Formula  Theory  Remark  Result
Sr2Nb5O9(001) on a SiC2N4(100) substrate  r²SCAN+rVV10 with HSE06 band edges  this method failed a lab check: a barrier's change between two metals on one substrate  electron injection barrier 1.59 eV; hole injection barrier 3.97 eV
HgCdTe2(001) [zincblende (100)]/FeF2(001) heterostructure  r²SCAN+rVV10 with HSE06 band edges  -  band offset VBM(film) − VBM(substrate) 0.71 eV; band offset CBM(film) − CBM(substrate) -2.57 eV
HfB2 on AlSb(001)  r2SCAN meta-GGA  -  specific interface energy γi 2.35 J m-2
δ-NbN(100) on a BaSrTi2O6(100) [perovskite (110)] substrate  r²SCAN+rVV10  -  shortest film–substrate distance 1.98 Å; interface dipole (ID) -0.64 eV
bcc W(100) on a PbS(100) substrate  r²SCAN+rVV10  -  shortest film–substrate distance 2.40 Å; interface dipole (ID) 0.13 eV
P-3m1 Mg(OH)2(0001) on monolayer WS2  r²SCAN+rVV10  this method missed its lab check  bulk-crystal DC dielectric constant of the film material in the thickness direction 4.10; bulk ε∞ of the film material along the surface normal 2.56
TaNi2(001) on a NiSi(111) substrate  r²SCAN+rVV10  -  work of separation W_sep 4.22 J m-2; shortest film–substrate distance 2.19 Å; ΔΦ (film relative to the substrate) 0.38 eV
CdTe(110)/Sr3Ti2O7(001) heterostructure  r²SCAN+rVV10 with HSE06 band edges  -  band offset VBM(film) − VBM(substrate) 1.46 eV; band offset CBM(film) − CBM(substrate) -0.70 eV